First-principles data

Zr16GaSi7 (I422) was studied in r2SCAN, where its magnetic moment equals 0.0 Bohr magnetons per atom. Within r2SCAN, Ti5TaC3 (P-3m1) (remark: the magnetic order is undecided) is found to have a magnetic moment of 0.0 Bohr magnetons per atom. Within r2SCAN+rVV10, Pd3Se2 (R32) is found to have a magnetic moment of 0.0 Bohr magnetons per atom. TlInSe (P31m) was studied in r2SCAN+rVV10, where its magnetic moment equals 0.0 Bohr magnetons per atom. Within r2SCAN, Fe3PtSb8 (P2/m) (remark: the magnetic order is undecided) is found to have a magnetic moment of 0.0 Bohr magnetons per atom. Within r2SCAN, Y4BiSe2 (Cmcm) is found to have a magnetic moment of 0.0 Bohr magnetons per atom. Na2Sc2B2TeO10 (P21/c) was studied in r2SCAN, where its magnetic moment equals 0.0 Bohr magnetons per atom. Bi4MgTe7 (P-3m1) was studied in optB86b-vdW, where its magnetic moment equals 0.0 Bohr magnetons per atom. Ba2Pt4As2P (I-4m2) was studied in r2SCAN, where its magnetic moment equals 0.0 Bohr magnetons per atom. CsErCdTe3 (Cmcm) was studied in HSE06+D3 (remark: 4f moments left out), where its magnetic moment equals 0.0 Bohr magnetons per atom. Within r2SCAN+rVV10, Cd2InBi5 (C2/m) is found to have a magnetic moment of 0.0 Bohr magnetons per atom. Within r2SCAN, BaCaAlO3Cl (P4/nmm) is found to have a magnetic moment of 0.0 Bohr magnetons per atom. YPt2Si (Pnma) was studied in r2SCAN, where its magnetic moment equals 0.0 Bohr magnetons per atom. Within r2SCAN, K24Ag7GaF48 (P-1) (remark: the magnetic order is undecided) is found to have a magnetic moment of 0.1 Bohr magnetons per atom. Within r2SCAN, RaGe7N10 (Pc) is found to have a magnetic moment of 0.0 Bohr magnetons per atom. Sc3InO6 (R-3) was studied in r2SCAN, where its magnetic moment equals 0.0 Bohr magnetons per atom. Within r2SCAN, Nb2VO6 (P4_2/mnm) is found to have a magnetic moment of 0.0 Bohr magnetons per atom. Fe8Ga (I4/mmm) was studied in r2SCAN, where its magnetic moment equals 2.3 Bohr magnetons per atom. Within r2SCAN, Sc4HfN4 (R-3m) is found to have a magnetic moment of 0.0 Bohr magnetons per atom. Al2SnO5 (Cmcm) was studied in r2SCAN, where its magnetic moment equals 0.0 Bohr magnetons per atom. Ni2GeO4 (Fd-3m) was studied in HSE06, where its magnetic moment equals 0.0 Bohr magnetons per atom. Within r2SCAN+U+rVV10, VMoO2 (Pc) is found to have a magnetic moment of 0.0 Bohr magnetons per atom. Mg(NO3)2 (Pa-3) was studied in r2SCAN, where its magnetic moment equals 0.0 Bohr magnetons per atom. Within r2SCAN, Ca4AlTi3Si4O19F (P-1) is found to have a magnetic moment of 0.0 Bohr magnetons per atom. Li3CuO3 (P4_2/mnm) was studied in r2SCAN+U, where its magnetic moment equals 0.0 Bohr magnetons per atom. Within r2SCAN, VPt2Be (P4/mmm) is found to have a magnetic moment of 0.0 Bohr magnetons per atom. GeSCl2 (Pnna) was studied in r2SCAN, where its magnetic moment equals 0.0 Bohr magnetons per atom. Within r2SCAN, Cs2PdC2 (P-3m1) is found to have a magnetic moment of 0.0 Bohr magnetons per atom. Within r2SCAN, Ba4CaZr5O15 (P4/mmm) is found to have a magnetic moment of 0.0 Bohr magnetons per atom. Within HSE06, yttrium(III) selenate (Pbcn) is found to have a magnetic moment of 0.0 Bohr magnetons per atom. Within r2SCAN+U, Mn2Sn3O8 (P6_3mc) is found to have a magnetic moment of 0.0 Bohr magnetons per atom. YFe5Al7 (Imm2) was studied in r2SCAN, where its magnetic moment equals 0.8 Bohr magnetons per atom. In experiments on YFe5Al7 (I4/mmm), the saturation moment per atom is 0.446 μB (iron magnetization per formula unit).